Calculated properties

Ga2Ni9As (P4/mmm) was studied in r2SCAN, where its avg. Bader vol. (Ni) equals 10.8 Å³, its avg. Bader vol. (Ga) equals 10.9 Å³ and its avg. Bader vol. (As) equals 13.8 Å³.

Within r2SCAN, RhNiAg2F8 (P2/m) is found to have a mean local plus induced spin moment per Ni atom of 1 μ_B.

InFe6Sc12 (Im-3) was studied in r2SCAN, where its avg. Bader vol. (Sc) equals 14.6 Å³, its avg. Bader vol. (Fe) equals 26.2 Å³ and its avg. Bader vol. (In) equals 42.7 Å³.

Within HSE06, Ag2SrSeS (I4cm) is found to have a computed minimum direct energy gap of 1.83 eV and a computed band gap including spin-orbit coupling of 1.77 eV.